DFT results

[r2SCAN+rVV10] InRuI6 in C2: mean net atomic charge of In from Bader analysis = 1.17 e, mean net atomic charge of Ru from Bader analysis = 0.54 e, mean net atomic charge of I from Bader analysis = -0.29 e
[r2SCAN+rVV10] triclinic C16H19NO2S in P-1, triclinic: mean net atomic charge of C from Bader analysis = -0.01 e, mean net atomic charge of H from Bader analysis = 0.06 e, mean net atomic charge of O from Bader analysis = -1.39 e, mean net atomic charge of N from Bader analysis = -1.40 e, mean net atomic charge of S from Bader analysis = 3.12 e